Computed values

r2SCAN predicts that In2MoSbO8 (Cmmm) has a magnetic moment of 0.08 μB/atom.

r2SCAN gives LaMnAl4 (Pmma) a magnetic moment of 0.31 μB/atom.

PBEsol predicts that V5Ge3 (P63/mcm) (-3% isotropic strain within the (0001) plane) has a magnetic moment of 0.09 μB/atom.

HSE06 gives CrCoSb (Pnma) (remark: doubtful: it relaxed to a cell whose proportions differ from the given one's by over 8%) a magnetic moment of 0.66 μB/atom.

LDA gives cubic perovskite BiFeO3 (remark: not the ground state) a magnetic moment of 0.00 μB/atom. As measured, BiFeO3 (perovskite) has a saturation moment per atom of 0.01 μB (in a saturating field, 5 K, weak ferromagnetism of canted antiferromagnet, epitaxial film, SQUID magnetometry).

HSE06 gives Fe3Ir13 (Amm2) a magnetic moment of 0.72 μB/atom.

r2SCAN+rVV10 gives C8H24N6NiO4 (P-1) a magnetic moment of 0.05 μB/atom.

vdW-DF2 predicts that Al4CuCo5 (P4/mmm) (at a pressure of 2.5 GPa) has a magnetic moment of 0.00 μB/atom.

r2SCAN predicts that NiSr3N2O (P4/mmm) (remark: not the ground state) has a magnetic moment of 0.29 μB/atom.

rVV10 gives CrIBr2 (C2) (collinear AFM, moments changing sign from one (100) plane to the next) a magnetic moment of 0.00 μB/atom.

HSE06 predicts that Al2NiCo2Ru (P3m1) has a magnetic moment of 0.52 μB/atom.

HSE06+D3 predicts that C4H8CuN2O4 (P21/c) (at 2 GPa) has a magnetic moment of 0.05 μB/atom.